DFT results

PBEsol run on CaCo4Cu3O12 (Im-3) finished: average DOS within approximately ±0.4 eV of the Fermi level = 0.667 states/eV per atom, DOS spin polarization near EF = -19.28 %, largest on-site spin moment = 0.336 Bohr magnetons
r²SCAN run on SrRh2O6 (P-31m), Ru replacing Rh (Ru_Rh), site fraction 1/6 (remark: doubtful: the cell isn't fully relaxed) finished: average DOS within approximately ±0.4 eV of the Fermi level = 0.400 states/eV per atom, DOS spin polarization near EF = -48.75 %, net spin magnetization integrated over the cell = 6.998 Bohr magnetons, largest on-site spin moment = 1.089 Bohr magnetons